First-principles data

Q: What does r2SCAN meta-GGA give for the recoil ejection of N from the surface of AlN(10-10), with one F on each top Al and one H on each top N (kick along the outward normal to the N atom, which has 4 N-Al bonds to the surface and lies 2.47 Å below the highest atom, 0.93 nm² cell at 0 K) (remark: not checked against measurements)?
A: The E_removal (neutral N to infinite separation, unrelaxed) is 11.78 eV.

Task: estimate the HISS result for S on O's site in HfZrO4 (Pc) (on the O site with 2 Hf + 2 Zr neighbours at a mean 2.19 Å, net spin 1 μB at charge +5 and 0 μB at charge +4, in a metastable form at charge +5) (remark: it has rearranged away from the named sites; one charge is never the lowest (negative U); an unsure charge correction; a lower structure may be missing; such values missed their lab check).
Answer: E_em^vert (e⁻ capture, initial q = +5) 4.65 eV

Q: What does r2SCAN meta-GGA give for an AlSb(100) slab (F-43m, No. 216) (asymmetric Al/Sb-terminated (1×1) slab, 18.5 Å thick, cut across a 1.54 Å interlayer gap and relaxed) (remark: the clean faces are a reconstruction, which may need heat to form; may depend on the slab's thickness)?
A: The vacuum work function (on the side cut with Al outermost) is 4.20 eV and the vacuum work function (on the side cut with Sb outermost) is 5.79 eV.

Task: estimate the PBEsol ΔSCF on r²SCAN+rVV10 geometries result for an N atom (in C11H24N3Zr, which has no bond to the surface; bonded to H, 2 C and Zr) of reacted ZrCp(NMe2)3 (turned into C11H24N3Zr (with H from the slab, with no bond to the surface)) on Ru(0001) fully covered with fcc-site H (θ = 0.99 nm⁻²) (remark: not checked against measurements; other products may be lower; the hole is probably overscreened in this small cell; a charge-transfer final state, so the main line may lie higher).
Answer: core-level N 1s binding-energy shift (relative to N bonded to 2 C and Zr in gaseous ZrCp(NMe2)3, a mean over 3 such atoms, after adding the adsorbate-free surface's work function) 2.65 eV

Task: estimate the r²SCAN ΔSCF result for a Ga atom (neighbours O at 1.82, 1.88 and 1.88 Å; H at 1.59 Å; nearest metal Zn at 2.82 Å; 1.59 Å from the defect) at interstitial H (charge -1; as H on metal; nearest metals Ga at 1.6 Å, Zn at 1.7 Å, Zn at 2.8 Å, Ga at 3.1 Å and Zn at 3.4 Å) in amorphous Ga-Zn-O with Ga:Zn = 1:2 (remark: not checked against measurements; a learned potential made the glass; usually not the lowest form at this charge; includes a lasting rearrangement of the glass; without the cell's charged background, about 0.2 eV higher per unit of positive charge).
Answer: Ga 2p XPS binding energy shift vs. the mean over Ga atoms in the defect-free film -0.02 eV

Q: What does r²SCAN+rVV10 give for a Ru atom (in O2Ru; bonded to 2 O, and to Cl of the surface) of reacted RuO4 (split into ClO2Ru (with Cl from the slab, on Si) and 2 × O (on Si)) on Si(111), with one Cl on each top Si atom (coverage 0.87 per nm²) (remark: other products may be lower)?
A: The Ru-O bond length (min) is 1.61 angstrom, the largest bond length d(Ru–O) is 1.88 angstrom, the d(Ru–Cl_surf) is 2.21 angstrom and the vertical offset Δz from the highest non-H atom of the pre-adsorption surface is 1.5 angstrom.

Task: estimate the HSE06-D3(BJ)//r²SCAN+rVV10 result for the etch step (*N)(*O)2Si(NH2) + HF(g) + NH3(g) → (*N)(*O)2SiF + NH3(g) + NH3(g) (HF replacing NH2, with NH3 as the proton's relay) on amorphous Si2N2O with 1.7 NH2, 3.4 OH and 3.4 NH per nm² (at the Si that starts bonded to O at 1.63, O at 1.64, N at 1.71 and N at 1.72 Å, whose 1.71 Å bond breaks, 1.18 nm² cell) (remark: its edge-sharing tetrahedra may be unusually reactive; one patch of a glass that a learned potential made; one site of one small amorphous model; the surface is metastable, as it has a lower form).
Answer: computed post-step slab gap (thin slab, incl. surface states, free of gaseous products) 5.27 eV, highest occupied energy level of the slab relative to vacuum after the reaction step and removal of any gaseous product -6.69 eV and bottom of the slab's unoccupied states relative to vacuum at the end of the step, with any evolved gas removed -1.43 eV

Q: What does r2SCAN meta-GGA give for Be on C's site in MoC (P-6m2) (remark: not checked against measurements)?
A: The heat of solution of beryllium (references: bulk Be, diamond-phase carbon) is 3.24 eV.

Q: What does rev-vdW-DF2 give for the band of the antisymmetric N-C stretch of CH bonded to two C and N (mixed with the rock of CH3 bonded to C; C-C stretch of CH3 bonded to C; one mode per cell) at the reacting site after the step SiH3(NiPr2) → SiH3* + NiPr2* on bare Mo(110) (1.1 nm² cell) (remark: the product may have lower forms)?
A: The mean internuclear distance r of the bonds taking part in the stretch is 1.498 angstrom.

Q: What does r²SCAN + T-matrix and Boltzmann transport give for the Ir_Si defect in β-Si3N4 (charge state +1, free-carrier scattering neglected, defect concentration 1 × 10²⁰ cm⁻³, directionally averaged) (remark: this method missed its lab check on dopants that give free carriers; the defect's scattering is probably a little low; this method makes the pure crystal's conductivity far too high)?
A: The κ_lat at 300 K with the defect modeled as a pure force-constant perturbation is 91.8 W/(m K).

Q: What does r²SCAN on r²SCAN+rVV10 geometries give for a surface Ir atom (bonded to 9 Ir, and to N of the adsorbate; 0.1 Å above the adsorbate-free surface's top heavy atom) beside intact adsorbed tBuNH2 on pristine Ir(111) (θ = 0.98 nm⁻²)?
A: The Bader atomic charge q(Ir) in the electronic ground state is 0.11 e and the Ir Bader charge (core-hole state, incl. hole charge) is -0.05 e.

Q: What does DD-PBE0 on HSE06 geometries give for the Sn_Mg defect in B1 MgO (q = +1, S = 1/2, near-Oh symmetry) (remark: this charge is never the stable one)?
A: The net spin magnetization summed over all Mg sites is 0.06 electrons, the net spin magnetization summed over all O sites is 0.60 electrons and the net spin magnetization summed over all Sn sites is 0.34 electrons.

Task: estimate the HSE06-D3(BJ)//r²SCAN+rVV10 with a ωB97M-V cluster correction result for the etch step (*O)3SiF + ClF3(g) → (*O)2SiF2 + *OClF2 (ClF3 breaking the Si-O back bond) on amorphous SiO2 with 4.1 F per nm² (at the Si that starts bonded to F at 1.56, O at 1.61, O at 1.62 and O at 1.64 Å, whose 1.64 Å bond breaks, 1.45 nm² cell) (remark: r2SCAN+rVV10 missed its lab check on barriers; a lower path may exist; one patch of a glass that a learned potential made; one site of one small amorphous model; the surface is metastable, as it has a lower form).
Answer: E(TS) − E(adsorbed reactants) 1.05 eV, relative TS energy (separated reactants = 0) 0.66 eV, E_a (reverse) 1.82 eV and overall energy barrier (largest rise from any state to a later one) 1.05 eV

Q: What does TASK on r²SCAN+rVV10 geometries give for (001)-oriented polar orthorhombic Hf0.5Zr0.5O2 (space group Pca2_1) between short-circuited (0001)-oriented rhenium electrodes (single-domain ordered-alloy slab with 8 cation planes, hexagonal close-packed rhenium strained to match it, abrupt contacts, P = 0 for cubic fluorite) (remark: not checked against measurements; the electrode is strained by up to 5.5%)?
A: The through-thickness electric field in the film (positive along P, negative against it) is 5.7 MV/cm.

Q: What does r2SCAN meta-GGA give for O_i in a-In-Ga-Zn-O (In:Ga:Zn = 2:1:1) (where, in charge state 0, a peroxide bond joins an O lying 2.01 Å from Ga and 2.18 Å from In to an O lying 2.20, 2.21 and 2.60 Å from three In atoms) (remark: a learned potential made the glass; not checked against measurements, and a related check on crystals missed; one site in one model; includes a lasting rearrangement of the glass)?
A: The (0/2-) thermodynamic transition level above the valence band edge is 0.74 eV.

Q: What does RPBE//rev-vdW-DF2 give for Ni(iPr-amd)2 adsorbed on Ni/Si-terminated NiSi(111) precovered with 7.8 Ni per nm² (1.54 nm² cell, iPr-amd: N,N'-diisopropylacetamidinate) (remark: the same calculation in rev-vdW-DF2 missed its lab check on clean surfaces; the surface itself rearranges; close to its periodic image, so may depend on the cell's size)?
A: The adsorption energy, with more negative values meaning stronger binding is -0.52 eV.

Q: What does DFT (PBEsol) give for Janus monolayer Si2STe of SnS type with Si–S in the top sublayer and Si–Te in the bottom sublayer (optimized from a polar starting geometry) (remark: not checked against measurements; another form is lower than the polar one)?
A: The valence band maximum with respect to the top-surface vacuum level is -4.137 eV and the CBM energy referenced to the top-surface vacuum level is -3.707 eV.

Q: What does HSE06 on r²SCAN geometries give for an O atom (bonded to 4 In; 3.90 Å from the defect) at an O vacancy holding one H (charge +1; as H on metal; the missing O was bonded to 3 In; nearest metals In at 2.1 Å, In at 2.2 Å, In at 2.5 Å, Zn at 3.1 Å and Zn at 3.1 Å) in amorphous In-Zn-O with In:Zn = 2:1 (remark: such values missed their lab check; a learned potential made the glass; the sign means little, as η is near 1)?
A: The NQCC C_Q for ¹⁷O is 2.14 MHz.

Q: What does PBEsol ΔSCF on r²SCAN+rVV10 geometries give for a surface Cu atom (bonded to 9 Cu, and to As of the adsorbate; 0.1 Å above the adsorbate-free surface's top heavy atom) beside intact adsorbed As(NMe2)3 on pristine Cu(111) (θ = 1.14 nm⁻²) (remark: its lab check passed, but had no case like this)?
A: The Cu 2p3/2 BE (vs. E_F, one-point calibration to experiment) is 933.06 eV and the XPS chemical shift of Cu 2p3/2 from the substrate component is 0.25 eV.

Q: What does ωB97M-V/SMD//B3LYP-D4 give for H3PO4-assisted hydrolysis of the Si–O bond in SiF3-OH in water (associative attack at 1 molar etchant, with 3 more water molecules included explicitly) (remark: this method missed its lab check; a structure keeps a stray imaginary mode)?
A: The electronic energy of TS3 (H transfer) relative to the separated reactants is -40.5 kJ/mol.

Task: estimate the ωB97M-V/C-PCM//B3LYP-D4 result for the aqueous cleavage of the Ge-Ge bond of GeH2(GeH3)-GeH3 (a cluster model of germanium) by F⁻ (4 further explicit waters, etchant at 1 mol/L, direct path with no adduct) (remark: this method missed its lab check; no saddle was found, so a constrained structure stands in for it).
Answer: free energy of TS1 (forming Ge-F, breaking Ge-Ge) relative to isolated reactants at 25 °C 138.9 kJ/mol and Gibbs free energy of TS2 (Ge–O bond formation) relative to the separated reactants at 25 °C 137.8 kJ/mol

Q: What does r²SCAN with a full core hole give for an O atom (neighbours Ga at 1.94 Å (which has 4 O), In at 2.10 Å (5 O), In at 2.16 Å (6 O); 1.68 Å from the defect) at an O vacancy (charge +2; the missing O was bonded to 4 In; nearest metals In at 2.3 Å, In at 2.4 Å, In at 2.4 Å, Zn at 2.8 Å and In at 3.3 Å) in In-Ga-Zn oxide (amorphous, 1:1:2 metal atomic ratio) (1 eV line broadening, absolute energy scale set by the measured peak of ZnO) (remark: not checked against measurements; a learned potential made the glass; includes a lasting rearrangement of the glass)?
A: The O K-edge XAS peak cross-section (1st of 3 peaks) is 0.93 Mb, the cross section at the 2nd of 3 maxima in the O K-edge NEXAFS is 0.83 Mb and the O K-edge XAS peak height (absolute cross section, 3rd of 3 peaks) is 0.42 Mb.

Task: estimate the LDA on r²SCAN+rVV10 geometries result for a Pca2_1 HfO2 (101) slab in vacuum (6 cation layers) ([001] polar axis, 1×2 in-plane supercell, 1 extra O²⁻ on the positive surface and 1 missing from the negative surface per 73 Å²) (remark: not checked against measurements; the bare film is only metastable).
Answer: formation energy per surface charge pair, referenced to the bare film (negative values are favorable) -1.763 eV

Q: What does HSE06 (partly with r²SCAN force constants) + T-matrix and Boltzmann transport give for La on Ga's site in ZnInGaO4 (R3m) (ordered model, neutral, 1e20 defects/cm³) (remark: the same calculation in r2SCAN missed its lab check; the real, disordered material conducts heat much less well)?
A: The average inverse relaxation time for phonon-defect scattering at 1.5 THz (mass term only) is 0.61 ns⁻¹.